DFT results

BaMg<sub>3</sub>La<sub>2</sub> (space group No. 123) was studied in DFT (PBEsol), where its lowest q = 0 optical phonon frequency ν<sub>opt</sub> (minus sign if imaginary) equals 60.13 1/cm.

Within DFT (PBEsol), ordered Rb<sub>0.5</sub>K<sub>0.5</sub>ZnAs (space group No. 164) is found to have a lowest q = 0 optical phonon frequency ν<sub>opt</sub> (minus sign if imaginary) of 42.42 1/cm, a directionally averaged lattice thermal conductivity κ<sub>L</sub> at 300 K of 2.954 W/(m K), a phonon thermal conductivity perpendicular to the c-axis at 300 K of 3.853 W/(m K), a κ<sub>L</sub>,c(300 K) of 1.156 W/(m K) and a directionally averaged lattice thermal conductivity at 300 K without isotope scattering of 3.004 W/(m K).